Calculated properties

Formula & Symmetry & Case & Functional & Result \\
\hline
Ta5N6 & P63/mcm, No. 193 & neutral tantalum vacancy, Wyckoff 4d, x = 1/3, y = 2/3, z = 0, tantalum-rich growth & DFT-r2SCAN & formation energy before relaxation 2.25 eV; Δμ_tot 0.0 Bohr magnetons \\
PdAsS & P213, No. 198 & neutral sulfur vacancy, sulfur chemical potential at its upper limit & DFT-r2SCAN & formation energy before relaxation 1.91 eV; Δμ_tot 0.0 Bohr magnetons \\
Fe3Al2Ge & P63/mmc & neutral Ge vacancy, Ge-rich & DFT-r2SCAN & formation energy before relaxation 1.85 eV; Δμ_tot 0.0 Bohr magnetons \\
MgAl2SiN4 & I-42m & neutral Al vacancy, Al-rich & DFT-r2SCAN & formation energy before relaxation 10.23 eV; Δμ_tot 3 Bohr magnetons \\
ScPdGe & P-62m, No. 189 & neutral scandium vacancy, scandium chemical potential at its upper limit & DFT-r2SCAN & formation energy before relaxation 3.64 eV; Δμ_tot 0.0 Bohr magnetons \\
6H-Ba3NdRu2O9 & - & neutral oxygen vacancy, Wyckoff site 6h, x = 0.51, y = 0.02, z = 0.25, oxygen-rich growth & DFT-r2SCAN & formation energy before relaxation 4.30 eV \\
La3B2N4 & Immm, No. 71 & neutral boron vacancy, boron chemical potential at its upper limit & DFT-r2SCAN & formation energy before relaxation 5.40 eV \\
Ti3Rh5 & Pbam & neutral Ti vacancy, site 2a at 0 0 0, Ti-rich & DFT-r2SCAN & formation energy before relaxation 3.79 eV; Δμ_tot 0.0 Bohr magnetons \\
Si7C & P-43m & neutral C vacancy, C-rich & DFT-r2SCAN & formation energy before relaxation 2.18 eV \\
Pt2Cu5 & C2/m, No. 12 & neutral platinum vacancy, platinum chemical potential at its upper limit & DFT-r2SCAN & formation energy before relaxation 1.60 eV; Δμ_tot 0.0 Bohr magnetons \\
Y3RuAl3Sn2 & P-62m, No. 189 & neutral aluminum vacancy, aluminum chemical potential at its upper limit & DFT-r2SCAN & formation energy before relaxation 2.41 eV; Δμ_tot 0.0 Bohr magnetons \\
Ni2GaO4 & Fd-3m, No. 227 & neutral oxygen vacancy, oxygen chemical potential at its upper limit & r²SCAN+U & formation energy before relaxation 3.38 eV; Δμ_tot 2 Bohr magnetons \\
orthorhombic-I zirconium oxide & - & neutral oxygen vacancy, 8c site (0.0, 0.02, 0.74), under O-rich conditions & DFT-r2SCAN & formation energy before relaxation 6.37 eV; Δμ_tot 0.0 Bohr magnetons \\
Zn2TiO4 & P4322 & neutral O vacancy, site 8d at 0.02 0.26 0.25, O-rich & DFT-r2SCAN & formation energy before relaxation 5.44 eV; Δμ_tot 0.0 Bohr magnetons \\
Ag2HgGeS4 & I-42m, No. 121 & neutral sulfur vacancy, sulfur chemical potential at its upper limit & DFT-r2SCAN & formation energy before relaxation 2.57 eV; Δμ_tot 0.0 Bohr magnetons \\
Cu6ZnO8 & Fm-3m, No. 225 & neutral copper vacancy, copper chemical potential at its upper limit & DFT-r2SCAN & formation energy before relaxation 3.39 eV; Δμ_tot -1.2 Bohr magnetons \\